Compound, System, Functional, Remark, Result
O-enriched TiN(001)/monoclinic ZrO2(010)/TiN(001) heterostructure (O excess of 5.5 nm⁻²), "Ti atom (bonded to 5 N at 1.98 to 2.47 Å, 1 O at 2.02 Å and 1 F at 2.05 Å; bonded to the added F; 0.3 Å outside the electrode's outer plane) at interstitial F (2.1 Å into the monoclinic ZrO2(010) from the electrode's outer plane) in a stack", LAK ΔSCF on r2SCAN geometries, atoms' shifts narrowly missed their lab check; one small model of the interface; includes a wider rearrangement of the stack, ΔEB(Ti 2p) relative to the same atom in the defect-free system 0.23 eV
TiN(111)/o-Hf0.5Zr0.5O2/TiN(111) heterostructure with extra O at an areal density of 5.6 nm⁻², Ti atom (bonded to 3 O at 2.04 to 2.20 Å and 3 N at 2.07 to 2.14 Å; bonded to the added O; in the electrode's outer plane that the polarization points away from) at interstitial O (1.5 Å into the orthorhombic Hf0.5Zr0.5O2 from the electrode's outer plane that the polarization points away from) in a stack, PBEsol ΔSCF on r2SCAN geometries, atoms' shifts narrowly missed their lab check; one small model of the interface; the oxide has a head-to-head domain wall; includes a wider rearrangement of the stack; atoms move off their sites, "ΔEB(Ti 2p) relative to the same atom in the defect-free system 0.06 eV; Ti 2p ΔBE, initial-state part (with defect minus without, same atom) 0.07 eV; final-state term of ΔEB(Ti 2p) relative to the same atom in the defect-free model -0.01 eV"
"metal-insulator-metal stack (amorphous HfO2, TiN(001) electrodes)", Ti atom (bonded to 5 N at 2.00 to 2.16 Å and 1 F at 2.17 Å; bonded to the added F; in the electrode's outer plane) at F on O's site (2.0 Å into the amorphous HfO2 from the electrode's outer plane) in a stack, LAK ΔSCF on r2SCAN geometries, "atoms' shifts narrowly missed their lab check; one small model of the interface; the stack has a lower, rebuilt form", ΔEB(Ti 2p) relative to the same atom in the defect-free system -0.21 eV